## amorphous-phase InGaZnO4, O atom (bonded to 1 In, 1 Ga and 1 Zn at 1.85 to 2.12 Å), quenched sample no. 3, free of defects
HSE06 on r2SCAN geometries results
remark: such values missed their lab check; a learned potential made the glass
quadrupole coupling C_Q of ¹⁷O: 5.23 MHz